Simulation summary

According to TASK, interstitial H near the interface of amorphous Al2O3 on SnO(001) (0.0 Å into SnO from interface 1, bonded to 1 O in charge state +1 and to 1 Sn in charge state -1) (remark: one site in one model; shallow levels aren't counted; its depth differs with its charge) has a stable charge across the gap of SnO of 1 e.